| Formula | Functional | Remark | E_max of the proposed path vs. gas-phase reactant [eV] |
|---|---|---|---|
| Al(CH3)Br2(ads) → Al(CH3)Br(ads) + Br(ads) on the Mo(321) surface | optB88-vdW//rev-vdW-DF2 | the same calculation in rev-vdW-DF2 missed its lab check; no saddle, as the path falls straight to the products; a reactant or product has no intact minimum; further bonds break past the saddle | -3.24 |